First-principles data

mBEEF predicts that Cl incorporated on the Te sublattice (next to 2 Mn and 1 Ti) in a sheet of MnTi2Te6 (on 1 of 18 sublattice sites) (remark: doubtful) has a work function Φ of 5.27 eV.

MACE-MPA-0 (machine-learned potential) predicts that Al2CuCo [No. 67] has a bulk modulus K of 153 GPa.